DFT results

HSE06 run on hcp Ni in No. 194 (remark: doubtful: the cell isn't fully relaxed; without LO-TO splitting) finished: top optical phonon = 298 cm⁻¹